{"compound": "Ti₆PdIn intermetallic", "space_group": "Pm-3", "system": "at 1.5 GPa", "method": "GGA-PBEsol", "volume per atom [Å³ per atom]": 16.2}
{"compound": "Cu₂HgSiS₃Se", "space_group": "Cm", "method": "GGA-PBEsol", "softest optical mode frequency at q = 0 (negative if unstable) [cm-1]": 39.45}
{"compound": "ordered Ta₀.₅Nb₀.₅P", "space_group": "Pc", "method": "r²SCAN", "volume per atom [Å³ per atom]": 15.8}
{"compound": "SrCu", "space_group": "R-3m", "system": "+1.5% biaxial strain in the (0001) plane", "method": "HSE", "DOS near EF (about ±0.2 eV) [states/eV per atom]": 0.461, "Fermi-surface average of vF [10⁵ m/s]": 5.498}
{"compound": "GeBi₂S₂Te₂", "space_group": "Imm2", "method": "PET-OMAD-S (machine-learned potential)", "softest optical mode frequency at q = 0 (negative if unstable) [cm-1]": -117.4}
{"compound": "CrAl3", "space_group": "I4/mmm", "method": "mBEEF", "net magnetization [Bohr magnetons per atom]": 0.00}
{"compound": "SiTe₂", "space_group": "P6₃/mmc", "method": "RPA@r²SCAN", "E_f [eV per atom]": 0.29}
{"compound": "KHSO₃", "space_group": "P-1", "method": "MACE-MPA-0 (machine-learned potential)", "remark": "without LO-TO splitting", "highest Γ-point phonon frequency [cm-1]": 3094}
{"compound": "C₁₃H₁₀N₄S₅", "space_group": "C2", "method": "HSE06+D3(BJ)", "conduction-band effective mass [m_e]": 1.52}
{"compound": "MoRuCo₂ intermetallic", "space_group": "I4/mmm", "system": "on the lattice of TaRuCo2", "method": "WC", "net magnetization [Bohr magnetons per atom]": 0.00}
{"compound": "Cu₂CdSiTe₄", "space_group": "Ama2", "system": "+4.5% shear strain between [100] and [010]", "method": "HSE", "average nearest-neighbor distance ⟨dNN⟩ [angstrom]": 2.589, "distance from silicon to the closest atom in its first coordination shell [angstrom]": 2.536, "maximum first-shell Si–neighbour separation r_max [angstrom]": 2.555}
{"compound": "YFe2Al2", "space_group": "I4/mmm", "method": "r²SCAN+rVV10", "theoretical energy band gap [eV]": 0.00}
{"compound": "LaHI₂", "space_group": "R3m", "method": "r²SCAN+D3(BJ)", "volume per atom [Å³ per atom]": 30.1}
{"compound": "PbGeSe₂", "space_group": "R-3m", "method": "PET-OMAD-S (machine-learned potential)", "E_f [eV per atom]": -0.37}
{"compound": "ordered W₀.₅Mo₀.₅S₁.₅Se₀.₅", "system": "two-dimensional crystal", "method": "GFN1-xTB (tight binding)", "conduction-band effective mass [m_e]": 0.51}
{"compound": "Ni6Pd2Sn3Sb", "space_group": "Pmm2", "system": "+1% uniaxial strain along [001]", "method": "GGA-PBEsol", "DOS near EF (about ±0.4 eV) [states/eV per atom]": 0.654, "E_strain [meV per atom]": 0.720, "σ_uniaxial (tensile > 0) [GPa]": 1.460}
{"compound": "Ta₅Co intermetallic", "space_group": "P4/mmm", "method": "MACE-MPA-0 (machine-learned potential)", "G_VRH [GPa]": 44.08, "Young's modulus (Voigt–Reuss–Hill average) [GPa]": 123.4, "elastic stiffness c11 [GPa]": 278.2, "elastic stiffness c12 [GPa]": 204.9, "elastic stiffness c13 [GPa]": 154.1, "elastic stiffness c33 [GPa]": 273.2}
{"compound": "FeTlAl intermetallic", "space_group": "I4mm", "method": "r²SCAN", "remark": "doubtful", "E_f [eV per atom]": 0.37}
{"compound": "TiNbCo₄ intermetallic", "space_group": "F-43m", "method": "PET-OMat-S (machine-learned potential)", "volume per atom [Å³ per atom]": 12.4}
{"compound": "calcium lanthanum indium silicide Ca₂LaInSi", "space_group": "I4mm", "system": "-1.5% biaxial strain in the (001) plane", "method": "v2-sregTM", "theoretical energy band gap [eV]": 0.00}
{"compound": "Ti₂W₂CoAl₇ intermetallic", "space_group": "Imm2", "method": "SevenNet-l3i5 (machine-learned potential)", "E_f [eV per atom]": -0.25}
{"compound": "Sc₂VAsO₈", "space_group": "I-4", "method": "GGA-PBEsol", "strong-absorption edge at α = 10 × 10⁴ cm⁻¹ [eV]": 2.837, "reflectivity at 589 nm [%]": 20.55, "589 nm refractive index": 2.659, "extinction coefficient k at 589 nm": 0.000, "193 nm refractive index": 2.631, "extinction coefficient k at 193 nm": 1.480}
{"compound": "hafnium tin platinum sulfide HfSn₂PtS₈", "space_group": "P3m1", "system": "+3.6% biaxial strain in the (0001) plane", "method": "rev-vdW-DF2", "strong-absorption edge at α = 10 × 10⁴ cm⁻¹ [eV]": 1.540, "reflectivity at 589 nm [%]": 37.58, "589 nm refractive index": 3.824, "extinction coefficient k at 589 nm": 1.111, "193 nm refractive index": 2.311, "extinction coefficient k at 193 nm": 2.106}
{"compound": "Co₉AgSn₂ intermetallic", "space_group": "P-3m1", "method": "GGA-PBEsol", "volume per atom [Å³ per atom]": 12.4}